- ordered Hf₀.₇₅Ti₀.₂₅As(11-20) slab (space group P3m1), 9.3 Å thin film: SOGGA density of electronic states g(E) within roughly 0.2 eV on either side of the Fermi level 0.582 states/eV per atom
- Hf₂TaSSe₅ (space group P3m1), neutral V_Se (site 5 of 5), pure-element reservoirs, 36-atom supercell: r2SCAN+D3(BJ) formation energy 4.07 eV